Computed values

At the rev-vdW-DF2 level, cyclo-[C(CH2CH3)(SiI)CHCHCHCH] on Si-terminated NiSi2(111) (remark: this method missed its lab check) shows a ΔE_form (ref. CH4(g), SiH4(g), HI(g), H2(g)) of 4.91 eV.